{"formula": "orthorhombic Hf3ZrB6", "sg": "Amm2", "case": "spin-orbit: if heavy", "xc": "Ziman's formula (on r²SCAN's electron-phonon coupling, with PBEsol's spin-orbit correction)", "d ln ρ_e-ph/dT at T = 300 K (r2SCAN, SOC-corrected where applicable) [% per K]": 0.455}
{"formula": "orthorhombic Lu3HfN4", "sg": "Cmmm", "case": "spin-orbit: if heavy", "xc": "Ziman's formula (on r²SCAN's electron-phonon coupling, with PBEsol's spin-orbit correction)", "d ln ρ_e-ph/dT at T = 300 K (r2SCAN, SOC-corrected where applicable) [% per K]": 0.470}
{"formula": "NaCl-type HfC", "case": "spin-orbit: if heavy", "xc": "Ziman's formula (on r²SCAN's electron-phonon coupling, with PBEsol's spin-orbit correction)", "d ln ρ_e-ph/dT at T = 300 K (r2SCAN, SOC-corrected where applicable) [% per K]": 0.508}
{"formula": "hexagonal CsHf3Bi4As", "sg": "P6/mmm", "case": "spin-orbit: if heavy", "xc": "Ziman's formula (on r²SCAN's electron-phonon coupling, with PBEsol's spin-orbit correction)", "d ln ρ_e-ph/dT at T = 300 K (r2SCAN, SOC-corrected where applicable) [% per K]": 0.343}
{"formula": "orthorhombic RhSn", "sg": "Pnma", "xc": "Ziman's formula (on r²SCAN's electron-phonon coupling, with PBEsol's spin-orbit correction)", "d ln ρ_e-ph/dT at T = 300 K (r2SCAN, SOC-corrected where applicable) [% per K]": 0.348}
{"formula": "tetragonal TaSiTe", "sg": "P4/nmm", "case": "spin-orbit: if heavy", "xc": "Ziman's formula (on r²SCAN's electron-phonon coupling, with PBEsol's spin-orbit correction)", "d ln ρ_e-ph/dT at T = 300 K (r2SCAN, SOC-corrected where applicable) [% per K]": 0.366}
{"formula": "Sc2AsTe", "sg": "R-3m", "case": "spin-orbit: if heavy", "xc": "Ziman's formula (on r²SCAN's electron-phonon coupling, with PBEsol's spin-orbit correction)", "d ln ρ_e-ph/dT at T = 300 K (r2SCAN, SOC-corrected where applicable) [% per K]": 0.374}
{"formula": "CuGeAsTe", "sg": "R3m", "xc": "Ziman's formula (on r²SCAN's electron-phonon coupling, with PBEsol's spin-orbit correction)", "d ln ρ_e-ph/dT at T = 300 K (r2SCAN, SOC-corrected where applicable) [% per K]": 0.356}
{"formula": "trigonal Hf3C2O", "sg": "P-3m1", "case": "spin-orbit: if heavy", "xc": "Ziman's formula (on r²SCAN's electron-phonon coupling, with PBEsol's spin-orbit correction)", "d ln ρ_e-ph/dT at T = 300 K (r2SCAN, SOC-corrected where applicable) [% per K]": 0.423}
{"formula": "rhombohedral LuHfN2", "sg": "R-3m", "case": "spin-orbit: if heavy", "xc": "Ziman's formula (on r²SCAN's electron-phonon coupling, with PBEsol's spin-orbit correction)", "d ln ρ_e-ph/dT at T = 300 K (r2SCAN, SOC-corrected where applicable) [% per K]": 0.453}
{"formula": "L10 PtHg", "xc": "Ziman's formula (on r²SCAN's electron-phonon coupling, with PBEsol's spin-orbit correction)", "d ln ρ_e-ph/dT at T = 300 K (r2SCAN, SOC-corrected where applicable) [% per K]": 0.340}
{"formula": "rhombohedral PtTe", "sg": "R-3m", "case": "spin-orbit: if heavy", "xc": "Ziman's formula (on r²SCAN's electron-phonon coupling, with PBEsol's spin-orbit correction)", "d ln ρ_e-ph/dT at T = 300 K (r2SCAN, SOC-corrected where applicable) [% per K]": 0.347}
{"formula": "trigonal NaIn5Te6", "sg": "P-3m1", "case": "spin-orbit: if heavy", "xc": "Ziman's formula (on r²SCAN's electron-phonon coupling, with PBEsol's spin-orbit correction)", "d ln ρ_e-ph/dT at T = 300 K (r2SCAN, SOC-corrected where applicable) [% per K]": 0.341}
{"formula": "trigonal Sc3P2Te", "sg": "P-3m1", "case": "spin-orbit: if heavy", "xc": "Ziman's formula (on r²SCAN's electron-phonon coupling, with PBEsol's spin-orbit correction)", "d ln ρ_e-ph/dT at T = 300 K (r2SCAN, SOC-corrected where applicable) [% per K]": 0.398}
{"formula": "fcc Ir", "sg": "Fm-3m", "xc": "Ziman's formula (on r²SCAN's electron-phonon coupling, with PBEsol's spin-orbit correction)", "d ln ρ_e-ph/dT at T = 300 K (r2SCAN, SOC-corrected where applicable) [% per K]": 0.361}
{"formula": "Pt2SbTe2", "sg": "P63/mmc", "case": "spin-orbit: if heavy", "xc": "Ziman's formula (on r²SCAN's electron-phonon coupling, with PBEsol's spin-orbit correction)", "d ln ρ_e-ph/dT at T = 300 K (r2SCAN, SOC-corrected where applicable) [% per K]": 0.348}
{"formula": "PtCu3", "sg": "Pm-3m", "case": "spin-orbit: if heavy", "xc": "Ziman's formula (on r²SCAN's electron-phonon coupling, with PBEsol's spin-orbit correction)", "d ln ρ_e-ph/dT at T = 300 K (r2SCAN, SOC-corrected where applicable) [% per K]": 0.359}
{"formula": "TiP-type HfAs", "sg": "P63/mmc", "case": "spin-orbit: if heavy", "xc": "Ziman's formula (on r²SCAN's electron-phonon coupling, with PBEsol's spin-orbit correction)", "d ln ρ_e-ph/dT at T = 300 K (r2SCAN, SOC-corrected where applicable) [% per K]": 0.354}
{"formula": "rhombohedral Ta3Ru2", "sg": "R-3m", "case": "spin-orbit: if heavy", "xc": "Ziman's formula (on r²SCAN's electron-phonon coupling, with PBEsol's spin-orbit correction)", "d ln ρ_e-ph/dT at T = 300 K (r2SCAN, SOC-corrected where applicable) [% per K]": 0.357}
{"formula": "orthorhombic YTh2H6", "sg": "Immm", "case": "spin-orbit: if heavy", "xc": "Ziman's formula (on r²SCAN's electron-phonon coupling, with PBEsol's spin-orbit correction)", "d ln ρ_e-ph/dT at T = 300 K (r2SCAN, SOC-corrected where applicable) [% per K]": 0.420}
{"formula": "tetragonal Th2Bi3Te", "sg": "P4mm", "case": "spin-orbit: if heavy", "xc": "Ziman's formula (on r²SCAN's electron-phonon coupling, with PBEsol's spin-orbit correction)", "d ln ρ_e-ph/dT at T = 300 K (r2SCAN, SOC-corrected where applicable) [% per K]": 0.343}
{"formula": "rhombohedral YTh3C2As2", "sg": "R-3m", "case": "spin-orbit: if heavy", "xc": "Ziman's formula (on r²SCAN's electron-phonon coupling, with PBEsol's spin-orbit correction)", "d ln ρ_e-ph/dT at T = 300 K (r2SCAN, SOC-corrected where applicable) [% per K]": 0.392}
{"formula": "orthorhombic MoRe2B", "sg": "Cmcm", "case": "spin-orbit: if heavy", "xc": "Ziman's formula (on r²SCAN's electron-phonon coupling, with PBEsol's spin-orbit correction)", "d ln ρ_e-ph/dT at T = 300 K (r2SCAN, SOC-corrected where applicable) [% per K]": 0.380}
{"formula": "tetragonal SrAuAl3", "sg": "I4mm", "case": "spin-orbit: if heavy", "xc": "Ziman's formula (on r²SCAN's electron-phonon coupling, with PBEsol's spin-orbit correction)", "d ln ρ_e-ph/dT at T = 300 K (r2SCAN, SOC-corrected where applicable) [% per K]": 0.374}